Computed values

r²SCAN predicts that S substituting for Te (site 1 of 4) in Cd7Se3Te4 [R3m] (1 in 12) has a lattice parameter along the a axis of 4.487 Å, a c of 76.86 Å, an average distance from the impurity site to the 4 nearest atoms of 2.574 Å and a ΔV/V (per-atom volumes) of -1.554 %.
r²SCAN gives the magnesium gallium aluminum oxide MgGaAlO₄ [C2/m] a lattice parameter along the a axis of 9.341 Å, a cell length b of 2.824 Å and a c of 9.498 Å.
r²SCAN predicts that intermetallic La₅Ir₂Sn [Fmmm] has a lattice parameter along the a axis of 11.50 Å, a cell length b of 11.50 Å and a c of 14.18 Å.
r²SCAN gives SrMn2Si2 [Fmmm] a lattice parameter along the a axis of 6.042 Å, a cell length b of 6.047 Å, a c of 10.74 Å, a volumetric mass density of 4.296 g/cm^3, a mean NN distance of 2.697 Å and a mean nearest-neighbour (NN) distance of silicon for a coordination number of 4 of 2.550 Å.
r²SCAN predicts that Fe substituting for Rh (next to 7 Mg, 6 Rh and 1 V) in Mg3VRh4 [R-3m] (1 in 16) has a lattice parameter along the a axis of 4.341 Å, a c of 20.96 Å, an average distance from the impurity site to the 14 nearest atoms of 2.843 Å and a ΔV/V (per-atom volumes) of -0.300 %.
r²SCAN gives a Sb substitutional on Cr in chromium nitride [I4/mmm] (1-in-16 replacement) a lattice parameter along the a axis of 2.970 Å, a c of 4.177 Å, an average distance from the impurity site to the 6 nearest atoms of 2.100 Å and a ΔV/V (per-atom volumes) of 2.954 %.
GGA-PBEsol predicts that Sm substituting for La in LaSb5O12 [R-3m] (1 in 4) has a lattice parameter along the a axis of 7.304 Å, a c of 16.39 Å, an average distance from the impurity site to the 12 nearest atoms of 2.646 Å and a ΔV/V (per-atom volumes) of -0.625 %.
HSE06 predicts that a N substitutional on O (next to 3 Ga) in scandium indium gallium oxide ScInGa₂O₆ [Cm] (1-in-18 replacement) has a lattice parameter along the a axis of 12.82 Å, a cell length b of 3.202 Å, a c of 6.074 Å, an average distance from the impurity site to the 3 nearest atoms of 2.013 Å and a ΔV/V (per-atom volumes) of 1.007 %.
r²SCAN predicts that In substituting for Ga in Zr3Ru4Ga [R-3m] (1 in 4) has a lattice parameter along the a axis of 4.539 Å, a c of 22.19 Å, an average distance from the impurity site to the 14 nearest atoms of 2.968 Å and a ΔV/V (per-atom volumes) of 1.040 %.
r²SCAN predicts that a Sn substitutional on Si (site 3 of 3) in ordered Si₀.₅Ge₀.₅ [Pmma] (1-in-24 replacement) has a lattice parameter along the a axis of 3.941 Å, a cell length b of 3.946 Å, a c of 16.71 Å, an average distance from the impurity site to the 4 nearest atoms of 2.564 Å and a ΔV/V (per-atom volumes) of 1.258 %.
r²SCAN gives a Pt substitutional on Ag in intermetallic Ti₂Pd₃Ag [P4mm] (1-in-4 replacement) a lattice parameter along the a axis of 3.286 Å, a c of 8.645 Å, an average distance from the impurity site to the 10 nearest atoms of 2.786 Å and a ΔV/V (per-atom volumes) of -0.572 %.
r²SCAN gives the magnesium vanadium oxide MgVO₂ [I4₁/amd] a lattice parameter along the a axis of 6.029 Å and a c of 8.452 Å.